First-principles data

tetragonal Ga$_{2}$CuTe$_{4}$ [#121]
functional: r²SCAN+rVV10
bulk modulus B: 39 GPa

monoclinic Ta$_{2}$ThO$_{7}$ [#12], gap: G0W0, wavelength: 589, thickness: 500
functional: G0W0@r²SCAN
calculated G0W0 band gap to which the spectrum is shifted: 4.60 eV

orthorhombic Tb$_{2}$SrO$_{4}$ [#62]
functional: HSE
lattice thermal conductivity κ$_{a}$ at 300 K (Boltzmann transport, HSE06 hybrid functional): 2.28 W/mK
lattice contribution to the thermal conductivity along b at 300 K (Boltzmann transport, HSE06 hybrid functional): 5.85 W/mK
c-axis lattice thermal conductivity at 300 K from the Boltzmann transport equation with HSE06: 2.21 W/mK
thermal-conductivity-weighted median phonon mean free path at 300 K from HSE06 BTE calculations: 18.3 nm
HSE06-BTE average κ$_{lat}$ at 300 K with no isotope scattering: 3.46 W/mK
relative weight of the four-phonon channel in the scattering of phonons that carry heat, from HSE06-based Boltzmann transport at 300 K: 13.0 %

tetragonal TiSrN$_{2}$ [#129]
functional: HSE
average volume per atom: 14.4 Å3/atom

tetragonal HgNa$_{2}$O$_{2}$ [#139]
functional: HSE
calculated E$_{gap}$: 2.90 eV

Magnéli phase V$_{4}$O$_{7}$, temperature: 300
functional: Boltzmann equation in the hybrid HSE06
remark: without scattering by spins
mean phonon thermal conductivity at 300 K from Boltzmann transport with the HSE06 hybrid functional: 12.06 W/mK
lattice thermal conductivity along the least conductive direction at 300 K (BTE, HSE06): 10.34 W/mK
κ$_{L}$ anisotropy (max/min) at 300 K from the HSE06 phonon BTE: 1.34

orthorhombic AgRu$_{5}$Sc$_{6}$ [#71]
functional: r²SCAN
intrinsic resistivity at 300 K: 8.4 uOhm cm

Mn3Ni7Ge2 [I4/mmm], (116) surface
functional: r²SCAN
workfunction: 4.64 eV

orthorhombic CrV$_{5}$ [#65]
functional: r²SCAN
volumetric mass density: 6.52 g cm⁻³
energy relative to competing phases: 15 meV atom⁻¹
atomisation energy per atom: 4.43 eV/atom
electronic density of states at the Fermi level N(E$_{F}$): 1.26 per eV per atom

tetragonal Al$_{4}$V$_{2}$Sc [#139]
functional: r²SCAN
volumetric mass density: 3.73 g cm⁻³
atomisation energy per atom: 4.41 eV/atom
electronic density of states at the Fermi level N(E$_{F}$): 0.36 per eV per atom

hexagonal Pd2Ge [P-62m]
functional: linear response in r²SCAN
electron-phonon coupling constant: 0.309

orthorhombic Th$_{5}$SiS$_{4}$(010) [#71]
functional: r²SCAN
workfunction: 2.53 eV